AlNaTe2 [I-42d] (on the lattice of AgAlTe2) was studied in revM06, where its calculated electronic band gap equals 4.67 eV.